Computed values

2H-MoS<sub>2</sub> (space group P63/mmc) with Re replacing 2% of the Mo atoms (3.7×10²⁰ cm⁻³), bulk layered crystal, periodic array of neutral dopants, at the undoped r2SCAN+rVV10 lattice, no spin-orbit coupling; LAK on r2SCAN+rVV10 geometries (remark: not checked against measurements; its carriers are neither clearly free nor bound); height of the K conduction valley above the conduction band minimum, undoped host: 0.038 eV